Calculated properties

1. InGaAs2, primary knock-on gallium atom, CuAu-ordered ZB, knock-on atom with 4 As neighbours, 144-atom box at 0 K, recoil direction [0.79 -1 -0.08], 30° off the nearest bond, undeflected path passing 0.6 Å from the Ga atom 4.1 Å ahead: r2SCAN molecular dynamics (remark: not checked against measurements) TDE for any surviving defect 12.5 eV, minimum recoil energy to create a vacancy–interstitial pair of either the recoiling atom or another atom 12.5 eV